Mg5Pd6Sn in P2/m, Au substituting for Pd (next to 7 Mg, 6 Pd and 1 Sn), 1 in 12 by MS-B86bl (remark: doubtful: it includes the strain energy of another functional's geometry) -> ΔE_sub 0.25 eV
trigonal CdHgSeTe in P3m1, Sb at the Se position (site 1 of 3), 1 of 9 replaced by r2SCAN+rVV10 -> ΔE_sub 1.43 eV
tetragonal Ti₃O₄ in I4/mmm, F at the O position (4-fold site), 1 of 20 replaced by HSE06 -> ΔE_sub 0.48 eV
Sc4SeS3 in Cmmm, P substituting for S (site 1 of 2), 1 in 12 by r²SCAN -> ΔE_sub 0.45 eV
monoclinic AgAs₂ in P2₁/c, Cu at the Ag position, 1 of 8 replaced by HSE06 -> ΔE_sub -0.04 eV
alpha-phosphorus(V) nitride in C2/c, Se at the N position (site 3 of 3), 1 of 30 replaced by MS2 (remark: doubtful: it includes the strain energy of another functional's geometry) -> ΔE_sub 4.69 eV
cubic aluminium antimonide (AlSb) in F4̄3m, Re at the Al position, 1 of 16 replaced by r²SCAN -> ΔE_sub 3.87 eV
monoclinic ZrTi₂TaN₄ in P2/m, F at the N position (next to 2 Ta, 3 Ti and 1 Zr), 1 of 16 replaced by SevenNet-0 (machine-learned potential) -> ΔE_sub -0.24 eV
monoclinic GaAlO₃ in Cm, Cl at the O position (site 1 of 9), 1 of 27 replaced by r2SCAN+D4 (remark: doubtful: it includes the strain energy of another functional's geometry) -> ΔE_sub 8.67 eV
rhombohedral RbBrCl₂ in R3̄m, I at the Br position, 1 of 12 replaced by r²SCAN -> ΔE_sub -0.19 eV
monoclinic SnSi₂Ge₃ in P2₁, Nb at the Sn position, 1 of 4 replaced by r²SCAN (remark: doubtful) -> ΔE_sub 2.26 eV
tetragonal TaZn₃ in P4/mmm, Ga at the Zn position (next to 4 Ta and 8 Zn), 1 of 24 replaced by r2SCAN+SOC (remark: doubtful: it includes the strain energy of another functional's geometry) -> ΔE_sub 0.27 eV